At the DFT (PBE) level, Sn₃GeO₈ [Cmmm] (uniaxial [001] strain of -3%) shows a lattice parameter a of 6.777 Å, a cell parameter along the b axis of 6.787 Å, a unit cell dimension c of 6.130 Å, a density ρ of 6.557 g/cm^3, a mean distance to the closest neighbouring atom of 1.983 Å and a shortest bond length from Sn to its first coordination sphere of 2.046 Å.
At the r2SCAN meta-GGA level, VTa₂NbN₄ [P3m1] (at 3 gigapascals) shows a volume per atom of 12.2 Å^3/atom.
According to r2SCAN meta-GGA, H₂CoO₂ [P3̄m1] (-0.5% equibiaxial strain in (0001)) has a near-E_F spin polarization of -100 % and a max. atomic spin moment m_s of 2.704 Bohr magnetons.
In the lab, TlI (CsCl type, Pm-3m) shows a zone-centre TO phonon of 52 cm⁻¹. According to DFT (PBEsol), NaCl-type thallium monoiodide (remark: without LO-TO splitting) has an ω_max(Γ) of 57 cm^-1.